Crystal	Space group	Functional	Ta–neighbour distance averaged over the 8 closest atoms [Å]
Ta₄WMo	Amm2	r²SCAN	2.830